At the r2SCAN meta-GGA level, orthorhombic Br1 Ca2 O4 P1 [Pbcm] shows an energy of formation of -3.02 eV/atom.

At the r2SCAN+rVV10 level, cubic Si1 Tc2 W1 [Fm-3m] shows a volume of 13.9 Å³/atom.

At the r2SCAN meta-GGA level, orthorhombic Cd1 O2 Rb2 [Pbcn] shows a density of 4.94 g/cm³, an energy above competing phases of -23 meV/atom and a cohesive energy of 2.90 eV/atom.

According to r2SCAN meta-GGA, orthorhombic Ir1 Si1 Zr1 [Pnma] has a density of 10.75 g/cm³, an energy above competing phases of -117 meV/atom, a cohesive energy of 7.03 eV/atom and a states at Fermi level of 0.56 per eV per atom.

At the HSE06 hybrid DFT level, LiAlO2 [P63mc] shows a computed least direct gap of 8.35 eV.

At the DFT code (PBE-D4) level, Cd(bipyridine)[Pt(CN)4] shows a binding of SO2 of 64.3 kJ/mol, a binding of N2O of 28.3 kJ/mol, a density of 1.33 g/cm³ and a largest sphere that passes of 4.3 Å.

According to r2SCAN meta-GGA, an orthorhombic Au1 Mg2(2 0 1) slab [Pnma] has a surface energy of 0.95 J/m2.

According to our DFT code (PBEsol), defect configuration 741873 in 4H-SiC (1 B and 1 N added, 1 C removed) has an energy from the start of -2.39 eV.

At the r2SCAN+rVV10 level, a tetragonal I1 N1 Th1(0 0 1) slab [P4/nmm] shows a semilocal ionisation energy of 6.20 eV and a semilocal electron affinity of 3.12 eV.

According to r2SCAN+rVV10, trigonal Bi1 Cr2 Li1 O8 [P3] (NM calculation) has an energy of formation of -1.74 eV/atom.

According to r2SCAN meta-GGA, antifluorite Na2O has a hole self-trapping energy of 0.52 eV and a depth of the self-trapped hole's level of 1.21 eV.

At the HSE06 hybrid DFT level, monoclinic Br2 N2 Nb1 Y1 [P2/c] shows a computed band gap of 2.86 eV.

According to VASP (PBEsol with hybrid band edges), Si, doped with 10^19.8 cm⁻³ Ga, grown at 1200 °C has a log10 of the holes per cm³ of 19.80 and a supersaturation of -0.137 eV.

At the VASP (PBEsol with hybrid band edges) level, C-doped WS2 (10^17 cm⁻³) grown at 900 °C with an anion share of 1 shows a log10 of the holes per cm³ of 8.116 and a supersaturation of 1.07 eV.

At the r2SCAN+rVV10 level, La2ThSi4 [P6/mmm] shows an energy of formation of -0.57 eV/atom.

At the r2SCAN meta-GGA level, NiPtAl2 [Fm-3m] shows an energy of formation of -0.85 eV/atom.

At the r2SCAN meta-GGA level, hexagonal Cu4 H1 La1 Y1 [P-6m2] shows an energy of formation of -0.21 eV/atom.

At the r2SCAN meta-GGA level, Y2NiSi2 [C2/m] (remark: the magnetic order is undecided) shows a largest atomic moment of 0.18 μB, a magnetisation of 0.08 T, a size of the spin polarisation at Fermi level of 35 % and a lead of parallel spins over the best other order of 3 meV per magnetic atom.

At the r2SCAN meta-GGA level, trigonal Eu1 P2 Zn2 [P-3m1] shows a volume of 19.7 Å³/atom.

At the VASP (PBEsol with hybrid band edges) level, GaN, doped with 10^17 cm⁻³ Mg, grown at 1250 °C with anion share 0.9 and 10^−2 bar of hydrogen, annealed at 800 °C (remark: hydrogen from H2 or its compound with the anion, whichever gives it the lower chemical potential) shows an acceptor level of 0.529 eV.

According to r2SCAN meta-GGA, TbMgPt [P-62m] has a volume of 21.2 Å³/atom.

According to r2SCAN+rVV10, a hexagonal Be1 Ge1 Y1(10-11) slab [P63/mmc] has a surface energy of 1.81 J/m2.

According to Quantum ESPRESSO (PBE, equivalent core), the Si(O)(O)–Si dimer bearing H3CO on the left and PH2 on the right (−1.5% applied strain) has a Si 2p shift of the left atom of 3.11 eV and a Si 2p shift of the right atom of 0.45 eV.

At the r2SCAN+rVV10 level, cubic Ca1 Pt1 [Pm-3m] (NM calculation) shows a computed band gap of 0.00 eV.

According to DFT (PBE), a tetragonal Cs1 P2 Pd2(0 0 1) slab [I4/mmm] has a surface energy of 0.25 J/m2.

According to r2SCAN+rVV10, cubic Ba2 Li1 Np1 O6 [Fm-3m] has an energy of formation of -2.99 eV/atom.

According to r2SCAN meta-GGA, tetragonal Fe2 Ge2 Mg1 [I4/mmm] has an energy of formation of 0.00 eV/atom.

At the r2SCAN meta-GGA level, the (100) surface of CaPtSi3 [I4mm] shows a work function of 4.13 eV.

At the r2SCAN meta-GGA level, monoclinic Ba2 Cu1 N2 Ni1 [P21/m] shows a volume of 20.6 Å³/atom.

According to HSE06 hybrid DFT, tetragonal Be1 Ca1 H4 [I41/a] has a computed least direct gap of 4.64 eV.

According to r2SCAN meta-GGA, BaScSn [P4/nmm] has an energy of formation of -0.70 eV/atom.

At the DFT (PBE) level, an orthorhombic Ba1 Si1(0 1 0) slab [Cmcm] shows a work function of 1.66 eV.